DFT results

According to TPSS, Pd2AuAgCu2Sn2 in Pm has a volume of 16.3 Å³/atom.
At the DFT-PBE level, Al8Sb3As3Bi2 in Fmm2 shows a volume of 28.2 Å³/atom.
At the DFT-PBEsol level, Ca3MgF8 in Pm-3m shows a volume of 12.4 Å³/atom.
According to MACE-MPA-0 (machine-learned potential), monoclinic SrBa3O2I4 in Cm, no. 8 has a volume of 36.2 Å³/atom.